DFT results

compound	system	functional	remark	result
amorphous oxide with a metal composition of In:Ga:Zn = 5:1:3	O atom (of a hydroxyl; neighbours In at 2.21 Å (which has 6 O), In at 2.25 Å (5 O), In at 2.37 Å (6 O); H at 1.000 Å; 1.0 Å from the defect) at interstitial H (charge +1; as a hydroxyl; nearest metals Zn at 2.3 Å, In at 2.6 Å, In at 2.7 Å, In at 2.8 Å and In at 2.9 Å)	HSE06 on r2SCAN geometries	such values missed their lab check; a learned potential made the glass	nuclear quadrupole coupling constant C_Q of ¹⁷O -4.05 MHz; electric-field-gradient (EFG) asymmetry η 0.26
amorphous InGaZnO4 cooled from the melt at 3 K/ps	O atom (bonded to 3 In and 1 Ga at 1.94 to 2.34 Å), defect-free, quenched sample 4	DFT (r2SCAN)	such values missed their lab check; a learned potential made the glass	nuclear quadrupole coupling constant C_Q of ¹⁷O 2.49 MHz; electric-field-gradient (EFG) asymmetry η 0.46
amorphous oxide with a metal composition of In:Ga:Zn = 2:1:1	O atom (bonded to 1 In, 2 Ga and 1 Zn; 3.89 Å from the defect) at interstitial H (charge -1; as a hydroxyl; nearest metals In at 2.6 Å, In at 2.7 Å, Zn at 2.8 Å, Ga at 2.8 Å and Zn at 3.2 Å)	LAK on r2SCAN geometries	such values missed their lab check; a learned potential made the glass; it may ionize in a larger cell; metals trap two of the electrons, and in HSE06 such forms are almost never as stable as charge +1	nuclear quadrupole coupling constant C_Q of ¹⁷O -3.04 MHz
amorphous oxide with a metal composition of In:Ga:Zn = 2:3:1	O atom (bonded to 2 In and 1 Ga at 1.84 to 2.11 Å), defect-free, quenched sample 1	HSE06 on r2SCAN geometries	such values missed their lab check; a learned potential made the glass	nuclear quadrupole coupling constant C_Q of ¹⁷O 5.86 MHz